N_C–H complex near the interface between SiO₂ and the polar faces of 4H-SiC, 3.9 Å inside 4H-SiC from interface 1, SiO₂/4H-SiC on the (0001) Si face / TASK (remark: one site in one model; a metastable level in HSE06; the passivant doesn't stay bonded at the defect; its depth differs with its charge; the same calculation in HSE06 missed its lab check) / transition level above valence band of 4H-SiC (+2/+1): 1.40 eV